r²SCAN+rVV10 run on K₆Hf₂ZrTe₆Cl₃ (No. 162) finished: maximum local magnetic moment = 0.69 μ_B, magnetization = 0.00 T, absolute spin polarisation at the Fermi level = 0.00 %, energy of the lowest non-ferromagnetic order relative to the ferromagnetic state = -16 meV per magnetic atom